| crystal | space group | case | functional | lowest optical phonon at the zone centre (negative if imaginary) [cm⁻¹] |
|---|---|---|---|---|
| SrAu2P2 | I4/mmm | - | DFT (PBEsol) | -50.54 |
| lithium scandium oxide (LiScO$_2$) | R-3m | - | SevenNet-l3i5+D3(BJ) (machine-learned potential) | -163.0 |
| Zr$_3$Ni$_3$Ge$_2$Si | P-62m | - | DFT (PBEsol) | 93.79 |
| C$_3$S$_8$ | P-1 | at 3 GPa | r²SCAN+D3(BJ) | 54.17 |
| Cd$_4$Hg$_2$S$_5$Se | P3m1 | - | PET-OMat-S (machine-learned potential) | 20.35 |
| strontium copper titanium hydride (SrCuTiH$_6$) | F-43m | - | PET-OMat-S (machine-learned potential) | 134.1 |
| Ru2Te | P63/mmc | - | SevenNet-l3i5 (machine-learned potential) | 88.25 |
| TiMoCo$_8$Al$_2$ intermetallic | P3m1 | - | DFT (PBEsol) | 56.63 |
| TiSiO$_4$ | Cmmm | - | SevenNet-l3i5 (machine-learned potential) | 143.0 |
| Co5Ge2Si3 | P2/m | - | MACE-MPA-0 (machine-learned potential) | 61.63 |
| Li$_2$CdSiS$_2$Se$_2$ | C2 | - | PET-MAD-S 1.6 (machine-learned potential) | 68.73 |
| lithium titanium lead oxide (LiTi$_2$PbO$_6$) | C2/c | - | MACE-MPA-0 (machine-learned potential) | -166.0 |